r2SCAN gives Ba5ZrN4F2 (Amm2) an elastic constant (C11) of 93.0 GPa, an elastic constant (C12) of 45.4 GPa, an elastic constant (C13) of 37.5 GPa, an elastic constant (C22) of 77.1 GPa, an elastic constant (C23) of 40.1 GPa and an elastic constant (C33) of 117 GPa.

r2SCAN predicts that Ti₂PdPt₅ (Pbam) has a resistivity times mean free path along worst axis of 45.0 ×10⁻¹⁶ Ω m².

r²SCAN+U predicts that ZnCrAs₂O₇ (P2₁/c) has an electron density of states mass of 0.39 m_e, an effective density of conduction states at 300 K of 6e+18 per cm³, a distance to the next conduction band of its spin of 1.41 eV, a hole mass of 20 m_e, a hole density of states mass of 14 m_e and an effective density of valence states at 300 K of 1.4e+21 per cm³.

r2SCAN gives Y₂PdIn (P4/mmm) a states at the Fermi level of 0.49 per eV per atom.